compound & theory & remark & segregation energy from the same defect in bulk NiAl (negative if bound) [eV] \\
\hline
boundary diffusion of interstitial B along the [001]-axis Σ5 (210) symmetric tilt grain boundary in CsCl-type NiAl & DFT-PBEsol & not checked against measurements & -3.13 \\